MACE-MPA-0 (machine-learned potential) predicts that Ti$_6$MoCo$_5$ (No. 65) has a Hill-averaged shear modulus G$_H$ of 58.01 GPa, an isotropic Young's modulus in the Voigt–Reuss–Hill (VRH) scheme of 156.8 GPa, a Poisson's ratio (Hill) of 0.351, a polycrystalline longitudinal sound velocity of 6.060 km/s, a transverse elastic wave velocity in the polycrystal of 2.903 km/s and a Debye temperature from elastic constants of 406.9 K.

GGA-PBEsol predicts that CuInGa$_4$O$_8$ (No. 216) has an electronic density of states near the Fermi level (within about 0.4 eV) of 0.468 states/eV per atom, a spin polarization P close to the Fermi level of -12.17 % and a largest atomic spin magnetic moment of 0.098 μB.

r²SCAN predicts that Nb$_2$TiC$_3$ (No. 12) has a ΔH$_f$ of -0.84 eV atom⁻¹.

GGA-PBEsol predicts that the Mg$_3$WRh$_4$ (100) surface (No. 139) (6.5-Å-thick slab) has a specific surface energy of 1.97 J/m2.

CAM-B3LYP predicts that CdHg$_4$S$_2$Se$_3$ (No. 8) (remark: doubtful: it includes the strain energy of another functional's geometry) has a mixing energy relative to Cd$_5$S$_2$Se$_3$ and Hg$_5$S$_2$Se$_3$ in the Cm structure of 2.123 meV/atom.

PBEsol+SOC gives a neutral v$_{V}$ center in VTe$_2$H (No. 160) (28-site supercell) (remark: doubtful: the moment doesn't fit the electron count, so bands are partly filled on this k-mesh) a total magnetic moment per cell of 0.874 μB, a largest atomic spin magnetic moment of 0.092 μB and a maximum on-site orbital magnetic moment (absolute value) of 0.009 μB.

HSE gives Zn$_3$S$_2$Te (No. 9) a computed largest eigenvalue gap in the neighborhood of the Fermi level of 2.588 eV and a computed energy gap between occupied and unoccupied states of 2.588 eV.

HSE12s predicts that the Sc$_3$CoAg$_2$ (010) surface (No. 65) (13.7-Å-thick slab) has an E$_{vac}$ − E$_F$ of 3.36 eV.

r2SCAN+D3(BJ) predicts that La substituting for Ba in BaZn2GeSi (I4mm) (1 in 5) has an electronic density of states near the Fermi level (within about 0.4 eV) of 0.209 states/eV per atom.

GGA-PBEsol gives Cr3Si-type Mo$_3$Pt an electronic density of states near the Fermi level (within about 0.4 eV) of 0.986 states/eV per atom.

HSE gives the (001) surface of Au2Ag3In2 (C2/m) (13.1 Å film) an E$_{vac}$ − E$_F$ of 4.10 eV.

r²SCAN predicts that AuInBi (No. 186) has a computed VBM–CBM gap of 0.00 eV.

TM predicts that Hf$_3$In (No. 194) has an electronic density of states near the Fermi level (within about 0.4 eV) of 0.856 states/eV per atom.

r²SCAN predicts that the La$_4$HfAs$_5$ (100) surface (No. 79) (14.1-Å-thick slab) has an electronic density of states near the Fermi level (within about 0.2 eV) of 0.244 states/eV per atom.

HSE predicts that Ag2CdSiS4 (Pmn21) has a ΔH$_f$ of -0.58 eV atom⁻¹.

DD-RSH-CAM predicts that HfV$_2$WO$_{10}$ (No. 75) has a computed largest eigenvalue gap in the neighborhood of the Fermi level of 3.492 eV and a computed energy gap between occupied and unoccupied states of 3.492 eV.